the reactant complex of the gas-phase reaction HfCpCl3 + Si(NH2)(OSiH3)3 → Hf(NHSi(OSiH3)3)Cl3 + CpH (singlet; second reactant: a molecular model of an amino group on oxide; surface modeled: silicon oxynitride) was studied in ωB97X-D3(BJ), where its Hf-C internuclear distance for the bond broken in going from reactants to products equals 2.49 Å, its MBO(Hf–C) for the bond broken during the reaction equals 1.91, its H-N internuclear distance for the bond broken in going from reactants to products equals 1.01 Å, its MBO(H–N) for the bond broken during the reaction equals 0.88, its distance between the Hf and N atoms that become bonded in the reaction equals 2.39 Å and its Mayer bond order of the Hf–N bond formed in the reaction equals 0.51.
the transition state of the gas-phase reaction Hf(MeCp)2(CH3)2 + SiH3NHSiH3 → Hf(N(SiH3)2)(MeCp)(CH3)2 + MeCpH (singlet path; second reactant: a molecular model of an imide bridge; surface modeled: silicon nitride; MeCpH: 1-methylcyclopentadiene) was studied in ωB97X-D3(BJ), where its r(Hf–C) for the bond being broken equals 2.67 Å, its MBO of the breaking Hf–C bond equals 0.65, its r(H–N) for the bond being broken equals 1.40 Å, its MBO of the breaking H–N bond equals 0.27, its length of the forming Hf–N bond equals 2.21 Å and its Mayer bond order of the incipient Hf···N bond equals 0.58.
gaseous HfMe(NMe2)⁺ (doublet, cation of: (dimethylamido)(methyl)hafnium) was studied in ωB97X-D3(BJ), where its Hf–C distance (center to ligand) equals 2.149 Å, its Hf–N separation equals 1.944 Å and its θ(C–Hf–N) equals 108 degrees.
Within ωB97X-D3(BJ), the reactant complex of the gas-phase reaction Hf(CH3)2Cp2 + HOSiH2OSiH2OH → Hf(OSiH2OSiH2OH)(CH3)2Cp + CpH (singlet; second reactant: a molecular model of a pair of neighbouring silanols; surface modeled: silica) is found to have a Hf-C internuclear distance for the bond broken in going from reactants to products of 2.49 Å, a MBO(Hf–C) for the bond broken during the reaction of 1.72, a H-O internuclear distance for the bond broken in going from reactants to products of 0.96 Å, a MBO(H–O) for the bond broken during the reaction of 0.93, a distance between the Hf and O atoms that become bonded in the reaction of 4.52 Å and a Mayer bond order of the Hf–O bond formed in the reaction of 0.00.
Within ωB97X-D3(BJ), the transition state of the gas-phase reaction Hf(CH3O)(MeCp)2(CH3) + SiH3NHSiH3 → Hf(N(SiH3)2)(CH3O)(MeCp)2 + CH4 (singlet path; second reactant: a molecular model of an imide bridge; surface modeled: silicon nitride) is found to have a r(Hf–C) for the bond being broken of 2.52 Å, a MBO of the breaking Hf–C bond of 0.74, a r(H–N) for the bond being broken of 1.25 Å, a MBO of the breaking H–N bond of 0.34, a length of the forming Hf–N bond of 2.26 Å and a Mayer bond order of the incipient Hf···N bond of 0.60.
the transition state of the gas-phase reaction HfCpCl3 + B(OH)(OSiH3)2 → Hf(OB(OSiH3)2)Cl3 + CpH (singlet path; second reactant: a molecular model of boron's hydroxyl; surface modeled: silica) was studied in ωB97X-D3(BJ) (remark: another of the model's groups binds in the highest saddle, which may lie too low), where its r(Hf–C) for the bond being broken equals 2.58 Å, its MBO of the breaking Hf–C bond equals 0.59, its r(H–O) for the bond being broken equals 1.26 Å, its MBO of the breaking H–O bond equals 0.34, its length of the forming Hf–O bond equals 2.14 Å and its Mayer bond order of the incipient Hf···O bond equals 0.62.
Within ωB97X-D3(BJ), the product complex of the gas-phase reaction HfCpCl3 + SiH(OSiH3)3 → Hf(Si(OSiH3)3)Cl3 + CpH (singlet; second reactant: a molecular model of a hydride; surface modeled: silica) is found to have a Hf-C internuclear distance for the bond broken in going from reactants to products of 2.94 Å, a MBO(Hf–C) for the bond broken during the reaction of 0.36, a H-Si internuclear distance for the bond broken in going from reactants to products of 2.99 Å, a MBO(H–Si) for the bond broken during the reaction of 0.00, a distance between the Hf and Si atoms that become bonded in the reaction of 2.62 Å and a Mayer bond order of the Hf–Si bond formed in the reaction of 0.84.
Within ωB97X-D3(BJ), the product complex of the gas-phase reaction Hf(CH3O)(MeCp)2(CH3) + Si(OH)(NH2)3 → Hf(OSi(NH2)3)(CH3O)(MeCp)(CH3) + MeCpH (singlet; second reactant: a molecular model of a silanol on nitride; surface modeled: silicon nitride; MeCpH: 1-methylcyclopentadiene) is found to have a Hf-C internuclear distance for the bond broken in going from reactants to products of 3.96 Å, a MBO(Hf–C) for the bond broken during the reaction of 0.02, a H-O internuclear distance for the bond broken in going from reactants to products of 2.56 Å, a MBO(H–O) for the bond broken during the reaction of 0.00, a distance between the Hf and O atoms that become bonded in the reaction of 1.96 Å and a Mayer bond order of the Hf–O bond formed in the reaction of 0.96.
Within ωB97X-D3(BJ), the reactant complex of the gas-phase reaction HfCpCl3 + Si(OH)2(OSiH3)2 → Hf(OSi(OH)(OSiH3)2)Cl3 + CpH (singlet; second reactant: a molecular model of a geminal silanol; surface modeled: silica) is found to have a Hf-C internuclear distance for the bond broken in going from reactants to products of 2.46 Å, a MBO(Hf–C) for the bond broken during the reaction of 1.93, a H-O internuclear distance for the bond broken in going from reactants to products of 0.97 Å, a MBO(H–O) for the bond broken during the reaction of 0.87, a distance between the Hf and O atoms that become bonded in the reaction of 2.29 Å and a Mayer bond order of the Hf–O bond formed in the reaction of 0.38.
Within ωB97X-D3(BJ), the transition state of the gas-phase reaction HfCp2Cl2 + HOSiH2OSiH2OH → Hf(OSiH2OSiH2OH)CpCl2 + CpH (singlet path; second reactant: a molecular model of a pair of neighbouring silanols; surface modeled: silica) is found to have a r(Hf–C) for the bond being broken of 2.54 Å, a MBO of the breaking Hf–C bond of 0.82, a r(H–O) for the bond being broken of 1.28 Å, a MBO of the breaking H–O bond of 0.32, a length of the forming Hf–O bond of 2.09 Å and a Mayer bond order of the incipient Hf···O bond of 0.65.
the gas-phase reaction HfCpCl3 + cyclo[OSiH2OSiH2OSiH2OSiH2] → Hf(OSiH2OSiH2OSiH2OSiH2(cyclo[CHCHCHCHCH]))Cl3 (second reactant: a molecular model of a siloxane ring of four Si; surface modeled: silica) was studied in ωB97X-D3(BJ) (remark: the new group bends back onto the metal, which a surface may not allow), where its d(Hf–C) of the broken bond in the product equals 4.23 Å, its residual Hf···C Mayer bond order in the product after cleavage of that bond equals 0.00, its product Hf-O bond length (bond formed by the reaction) equals 1.93 Å, its product Mayer bond order for the newly created Hf–O bond equals 1.00, its product Si-C bond length (bond formed by the reaction) equals 1.87 Å and its product Mayer bond order for the newly created Si–C bond equals 0.96.
the reactant complex of the gas-phase reaction HfCpCl3 + HOSiH2OSiH2OH → Hf(OSiH2OSiH2OH)Cl3 + CpH (singlet; second reactant: a molecular model of a pair of neighbouring silanols; surface modeled: silica) was studied in ωB97X-D3(BJ), where its Hf-C internuclear distance for the bond broken in going from reactants to products equals 2.48 Å, its MBO(Hf–C) for the bond broken during the reaction equals 1.92, its H-O internuclear distance for the bond broken in going from reactants to products equals 0.97 Å, its MBO(H–O) for the bond broken during the reaction equals 0.87, its distance between the Hf and O atoms that become bonded in the reaction equals 2.38 Å and its Mayer bond order of the Hf–O bond formed in the reaction equals 0.35.
the transition state of the gas-phase reaction Hf(CH3O)(MeCp)2(CH3) + Si(NH2)4 → Hf(NHSi(NH2)3)(CH3O)(MeCp)2 + CH4 (singlet path; second reactant: a molecular model of an amino group; surface modeled: silicon nitride) was studied in ωB97X-D3(BJ), where its r(Hf–C) for the bond being broken equals 2.69 Å, its MBO of the breaking Hf–C bond equals 0.59, its r(H–N) for the bond being broken equals 1.25 Å, its MBO of the breaking H–N bond equals 0.36, its length of the forming Hf–N bond equals 2.28 Å and its Mayer bond order of the incipient Hf···N bond equals 0.63.
gaseous Hf(vinyl)4⁻ (doublet, anion of: tetravinylhafnium) was studied in ωB97X-D3(BJ), where its Hf–C distance (center to ligand) equals 2.239 Å, its smallest C–Hf–C bond angle equals 108 degrees and its θ_max(C–Hf–C) equals 110 degrees.